diamond cubic elemental silicon (Fd-3m), substitutional Sb dopant next to a substitutional Au dopant, charge 0, spin 1, about C3v symmetry, nucleus: Si with 3 Si at 2.31 to 2.35 Å and 1 Au at 2.39 Å, 2.39 Å from the atom with the most spin, mean of 3 alike; DD-PBE0 on HSE06 geometries (remark: the ground state is unsure; the isotropic part lacks core polarization); isotropic part of the ²⁹Si hyperfine tensor -41.0 MHz; silicon-29 dipolar hyperfine coupling constant (A∥ − A_iso)/2 -13.8 MHz
amorphous multicomponent oxide with In, Ga and Zn cations in a mole ratio of 10:1:1, In atom (bonded to 5 O; to 6 O without the defect; 2.52 Å from the defect) at an O vacancy (charge +2; the missing O was bonded to 4 In; nearest metals In at 2.1 Å, In at 2.2 Å, In at 2.5 Å, In at 2.6 Å and Zn at 3.4 Å); HSE06 on r2SCAN geometries (remark: such values missed their lab check, which had only other elements; a learned potential made the glass; the sign means little, as η is near 1); ¹¹⁵In nuclear quadrupole coupling constant (C_Q) -132 MHz
low quartz (silicon(IV) oxide), Ag on the Si site, total magnetic moment 0 μB for q = -1 and 1 μB for q = -2; DD-r2SCAN (remark: a lower electronic state was found; one vibration describes it poorly; other motions may carry the capture; such barriers missed their lab check, and real ones can be far lower); Marcus barrier for conduction-band electron capture by the -1 charge state 1.37 eV
adsorbed cyclo[CH2CH2CH2CH2CH2] on tetragonal MoSi2(110) with Mo/Si termination; r2SCAN+rVV10//rev-vdW-DF2 (remark: the same calculation in rev-vdW-DF2 missed its lab check on binding energies); harmonic Gibbs free energy of adsorption at 10 Pa and 200 °C 0.51 eV; harmonic Gibbs free energy of adsorption at 10 Pa and 300 °C 0.75 eV; harmonic Gibbs free energy of adsorption at 10 Pa and 400 °C 0.98 eV